DFT results

A C atom (bonded to 3 H and C; one of 2 alike) of intact adsorbed ZnEt2 on β-Si₃N₄(10-10) surface with 4.5 NH₂ and 4.5 NH groups per nm² (θ = 0.76 nm⁻²) was studied in PBEsol ΔSCF on r2SCAN+rVV10 geometries (remark: its lab check passed, but had no case like this), where its EB(C 1s) (adsorbate-free surface E_vac = 0, calibrated to one experimental line) equals 288.63 eV.

An O atom (bonded to 3 Ga at 1.86 to 2.03 Å) in amorphous Ga₂O₃ (defect-free, melt-quenched sample 8) was studied in r2SCAN (remark: such values missed their lab check; a learned potential made the glass), where its ¹⁷O C_Q equals 5.16 MHz and its EFG asymmetry parameter η equals 0.58.

Within PBEsol on r2SCAN geometries, vacancy-mediated vanadium diffusion in Ti₂AlN (P6₃/mmc) (substitutional on the Al site, paired with V_Al) (remark: the same calculation in r2SCAN missed its lab check; an upper bound) is found to have a diffusion activation energy at constant vacancy concentration of 0.93 eV.

a single interstitial Mo atom in a-Ga₂O₃ (lowest-energy site per supercell, averaged over supercells) was studied in PBEsol on r2SCAN geometries (remark: not checked against measurements; a learned potential made the glass; an electronic state is unsure; charge or spin leaves the guest in some cells; this method may prefer other sites), where its (4+/3+) level relative to the valence band maximum equals 1.48 eV.

Within PBE0-D3(BJ)//ωB97X-D3(BJ), the precursor complex for gas-phase protolysis, MoO₂I₂ + (CH₃)₃CNH₂ → MoO₂((CH₃)₃CNH)I + HI (singlet state) (remark: not checked against measurements) is found to have a relative enthalpy at 298 K (vs. separated reactants) of -76.7 kJ mol⁻¹.

Within HSE06, Ta on Hf's site next to Y on Hf's site in HfO2 (Pca21) (charge +1, spin 1/2, about C1 symmetry, nucleus: O with 3 Hf at 2.05 to 2.28 Å, 2.38 Å from the atom with the most spin) (remark: the electron may be partly the host's own) is found to have a ¹⁷O A-tensor eigenvalue of smallest magnitude of 6.35 MHz, an intermediate-magnitude principal value of the ¹⁷O hyperfine tensor of 7.12 MHz, a principal component of A(¹⁷O) with the largest absolute value of -121 MHz and a core contribution to the ¹⁷O Fermi contact term of 36.4 MHz.

Within r2SCAN, a Zn atom (bonded to 5 O; to 4 O without the defect; 3.37 Å from the defect) at an O vacancy (charge +2; the missing O was bonded to 1 In, 1 Ga and 1 Zn; nearest metals Ga at 2.0 Å, Zn at 2.3 Å, In at 2.8 Å, Ga at 3.1 Å and Zn at 3.1 Å) in amorphous In-Ga-Zn-O (In:Ga:Zn = 1:4:1) (remark: not checked against measurements; a learned potential made the glass; includes a lasting rearrangement of the glass; without the cell's charged background, about 0.2 eV higher per unit of positive charge; with the core hole its sign may differ) is found to have a Zn 1s binding energy shift in the initial-state approximation, relative to the Zn mean in the pristine film of 0.05 eV and a Zn 1s BE shift (initial state only, same atom, defective minus pristine) of 0.02 eV.

The etch step (*Ge)SiH3 + HF(g) → *GeH + SiH3F(g) (HF breaking the last Si-Ge back bond) on Ge(111):H (1 H per top Ge) (in-plane cell area of 1.25 nm²) was studied in HSE06-D3(BJ)//r2SCAN+rVV10 (remark: its k-points omit Γ, so the gap may be too wide), where its slab LUMO energy vs. vacuum after reaction, with any gas-phase product removed equals -3.05 eV.

The Si_Al-S_N complex in AlN (charge +1, spin 1/2, about Cs symmetry, nucleus: Al with 4 N at 1.89 to 1.93 Å, 3.28 Å from the atom with the most spin) was studied in r2SCAN on HSE06 geometries (remark: the sign means little, as η is near 1), where its ²⁷Al CQ equals -1.89 MHz.

Within LAK on r2SCAN geometries, an O atom (bonded to 3 Ga; 2.78 Å from the defect) at an O vacancy holding one H (charge -1; as H on metal; the missing O was bonded to 1 In and 2 Ga; nearest metals Ga at 1.7 Å, In at 1.8 Å, Ga at 2.2 Å, Ga at 3.2 Å and Ga at 3.3 Å) in amorphous oxide of In and Ga in the atomic ratio 1:5 (remark: such values missed their lab check; a learned potential made the glass; metals trap two of the electrons, and in HSE06 such forms are almost never as stable as charge +1) is found to have a ¹⁷O C_Q of 4.06 MHz.

Within RPBE on rescaled r2SCAN geometries, interstitial F diffusion in HfC (Fm-3m) (at the energy minimum F displaces one C atom and sits on its lattice site) (remark: not checked against measurements; reaching this path from the most stable site may cost more) is found to have a 3D migration energy barrier Em without zero-point correction of 2.77 eV and a 3D diffusion barrier with r2SCAN zero-point correction of 2.79 eV.

CH2C(CH2)NC adsorbed on Ni-terminated δ-Ni2Si(100) (axes b < a < c) precovered with 8.6 SiCl per nm² (1.05 nm² cell) was studied in r2SCAN+rVV10//rev-vdW-DF2 (remark: the same calculation in rev-vdW-DF2 missed its lab check on clean surfaces; the layer has a lower arrangement that the search missed), where its reaction energy to form it from the gases CH₄, NH₃ and H₂ equals 8.95 eV.

Si dangling bond with two Si and one O back bonds near the Si(001)/Al₂O₃ interface (0.6 Å into the Si from interface 1, the upper (001) face of Si against Al2O3, total charge 0, reaction: among the atoms of Si-H + HCl, a step that breaks Si-H and O-H and forms Si-Cl, Al-O and H-H) was studied in r2SCAN+rVV10 + transition-state theory with a kT/h prefactor (remark: one path at one site in one model; a more direct path may be much lower; not checked against measurements), where its log10 kf (kf in s⁻¹, ZPE-corrected) at 125 °C equals 0.5 and its log10 kf (kf in s⁻¹, ZPE-corrected) at 400 °C equals 5.8.

Rh on Hf's site in HfZrO4 (Pc) (net spin 1 μB at charge -4 and 0 μB at charge -5, in a metastable form at charge -4) was studied in HSE06 (remark: it has rearranged away from the named sites; one charge is never the lowest (negative U)), where its (4-/5-) level relative to the valence band maximum equals 4.59 eV and its (4-/5-) level's depth below the conduction band minimum equals 1.02 eV.

The V_O-Mg_Ti complex in rutile TiO₂ (P4₂/mnm) (charge -1, spin 1/2, about C1 symmetry, nucleus: Ti with 6 O at 1.97 to 2.05 Å, with the most spin) was studied in DD-PBE0 on HSE06 geometries (remark: not checked against measurements), where its ⁴⁷Ti quadrupolar coupling constant equals 22.0 MHz.

the aqueous oxidation of the Ge-Ge bond of GeH(GeH3)2-GeH3 (a cluster model of germanium) by H2O2 (3 further explicit waters, etchant at 1 mol/L, one-step oxidation) was studied in ωB97M-V/C-PCM//B3LYP-D4 (remark: this method missed its lab check; ωB97M-V's barriers for Ge and SiGe are far above those from measured etch rates), where its common logarithm of the transition-state theory (TST) rate per bond per second in 1 molar etchant at 25 °C equals -18.3.